| Crystal | Space group | Functional | Remark | Formation enthalpy [eV atom⁻¹] |
|---|---|---|---|---|
| Al₇InAs₇P | Cm | hybrid DFT (HSE06) | - | -0.6 |
| Sr-Li-Ni compound SrLi₂Ni | Cmcm | DFT (r2SCAN) | - | 0.1 |
| Hf₂Sn₃S₁₀ (hafnium tin sulfide) | P3̄m1 | MS-B86bl | doubtful: it includes the strain energy of another functional's geometry | -0.8 |
| FeIrPt6 | I4/mmm | PET-OMat-S (machine-learned potential) | - | -0.1 |
| Ag₃Ge (silver germanide) | P6₃/mmc | AM05 | doubtful: it includes the strain energy of another functional's geometry | 0.1 |
| V3S4Se2 | P3m1 | rVV10 | - | -0.9 |
| BaSnCl₄ (barium tin chloride) | P4/mmm | DFT (LDA) | - | -2.2 |
| C₂₈H₁₄O₆ | P2₁/c | MS-PBEl | doubtful: it includes the strain energy of another functional's geometry | -0.2 |
| Pb₂Co₂Ir₂FeMn | P4̄m2 | PET-OMat-S (machine-learned potential) | - | 0.3 |
| TiCrAl6 | P4/mmm | TM | - | -0.3 |
| Sc3InAlN5 | R3m | PET-OMat-S (machine-learned potential) | - | -1.3 |
| SnTiSSe₃ | Cm | MACE-MPA-0 (machine-learned potential) | doubtful: it includes the strain energy of another functional's geometry | -0.7 |